Simulation summary

With DFT (PBEsol), we obtain for the neutral point defect Cm_{Pt} in CmPt2 in Fd-3m (24-atom cell, under curium-rich conditions) a defect formation energy of 0.55 eV.

Calculations on the neutral point defect v_{Sn} (next to 1 Ge and 3 Sn) in Sn3Ge3Si2 in R3m (supercell of 32 atoms) with DFT (PBEsol) yield a density of states N(E) averaged over approximately E_F ± 0.4 eV of 0.243 states/eV per atom.

Calculations on a (11-20)-oriented surface of AuNb4SiC2 in P-6m2 (4.8 Å thin film) with HSEsol yield a WF of 4.06 eV.

With DFT (LDA), we obtain for the (11-20) surface of Ta4C2N in R-3m (4.7 Å film) a WF of 3.71 eV.

With DFT (PBEsol), we obtain for a (001)-oriented surface of ErTiGe (erbium titanium germanide) in P4/nmm (7.6 Å thin film) a net magnetic moment μ of 0.95 μB/atom.

With r2SCAN+SOC, we obtain for the point defect Pb_{Ga} (site 1 of 3) in intermetallic Sr2NiZn3Ga4 in C222 (sublattice concentration 1/12) a density of states N(E) averaged over approximately E_F ± 0.4 eV of 0.447 states/eV per atom.

With DFT (PBEsol), we obtain for the neutral point defect Ca_{Sr} in CaSr2SbBr3 in P4/mmm (28-atom supercell, elemental reference states) a defect formation energy of 0.17 eV.

Calculations on SrRuAlO6 in P312 with DFT (PBEsol) yield a bulk modulus B of 101 GPa.

With DFT (PBEsol), we obtain for Fe substituting for Rh in VRh2Ga in I4/mmm (1 in 16) a density of states N(E) averaged over approximately E_F ± 0.4 eV of 0.876 states/eV per atom, a net spin magnetisation per cell of 0.000 Bohr magnetons and a largest local spin magnetic moment μ_spin of 0.000 Bohr magnetons.

With hybrid DFT (HSE06), we obtain for a (100)-oriented surface of Ga2BAs2Sb in Imm2 (7.8 Å thin film) a surface energy σ of 0.70 J m-2.

With r2SCAN+rVV10, we obtain for a (11-20)-oriented surface of SnGeSiO6 in P312 (9.6 Å thin film) (remark: doubtful: it includes the strain energy of another functional's geometry) a surface energy σ of 1.91 J m-2.

With rVV10, we obtain for CdSn7O8 in Pmm2 a V/N of 18.4 A^3/atom.